DFT results

| Compound | Functional | Remark | Thermochemical threshold energy at 0 K [eV] |
|---|---|---|---|
| gas-phase dissociative ionization e⁻ + GaMe(SMe) → GaMe + SMe⁺ (rearranged) + 2 e⁻ | PBE0-D3(BJ)//ωB97X-D3(BJ) | not checked against measurements | 9.90 |